A Ga atom (bonded to 4 O; 3.30 Å from the defect) at an O vacancy holding one H (charge -1; as H on metal; the missing O was bonded to 2 In and 2 Zn; nearest metals In at 1.7 Å, In at 2.1 Å, Zn at 2.3 Å, Zn at 2.3 Å and In at 3.2 Å) in amorphous In-Ga-Zn oxide (In:Ga:Zn = 4:2:3) was studied in HSE06 on r2SCAN geometries (remark: such values missed their lab check; a learned potential made the glass; metals trap two of the electrons, and in HSE06 such forms are almost never as stable as charge +1), where its nuclear quadrupole coupling constant C_Q of ⁷¹Ga equals 19.7 MHz.